{"formula": "Al2BiLaO6", "sg": "P4/nbm, #125", "xc": "HSEsol", "remark": "doubtful: it includes the strain energy of another functional's geometry", "energy relative to the I-42m order [meV/atom]": 2.631}
{"formula": "beta-lithium aluminide", "sg": "Fd-3m, #227", "case": "-0.75% biaxial strain in the (001) plane", "xc": "SevenNet-l3i5 (machine-learned potential)", "energy relative to the unstrained cell [meV/atom]": 0.308, "mean in-plane stress, positive in tension [GPa]": -0.411}